Computed values

formula, space group, case, lab value, method, computed bandgap [eV]
scheelite SrWO₄, -, at 10 GPa, -, GW (G₀W₀@PBEsol), 6.59
PbGaGeH, P3m1, -, -, DFT (PBEsol), 0.00
BaSnO₂, P4mm, -, -, HSE03, 1.41
Al₄N₃P, P3m1, -, -, DFT (PBE), 0.00
PtVSi, P6₃/mmc, -, -, DFT (PBEsol), 0.00
La2SnN2S2, P-6m2, -, -, DFT (PBE), 0.00
AlB₃N₄, Imm2, at 3 GPa, -, GFN1-xTB (tight binding), 0.51
SrO₂, I4/mmm, -, -, revPBE, 2.81
MoSTe, P63mc, -, -, vdW-DF, 0.54
YAl₃O₆, C2/m, "biaxial ε∥ = -3.6%, (001) plane", -, GW (G₀W₀@PBEsol), 7.19
HfGeO4, P-4m2, on the lattice of HfSnO4, -, HSE06 hybrid DFT, 1.76
ordered GaAs₀.₅Sb₀.₅, P3m1, -, "GaAs0.5Sb0.5 (alloy, F-43m): band gap 0.81 eV", DFT (PBE), 0.00
2H-SiC, P6₃mc, B4-type starting model, band gap 3.3 eV (2H), HSE06@PBE, 3.22
ordered W₀.₅Mo₀.₅, Amm2, -, -, r2SCAN meta-GGA, 0.00
Zr3Si3N8, R-3m, on the lattice of Zr3Ge3N8, -, HSE06@PBE, 2.37
ordered Hf₀.₇₅Ti₀.₂₅N, Pm3̄m, "biaxial ε∥ = +2%, (111) plane", -, DFT (PBEsol), 0.00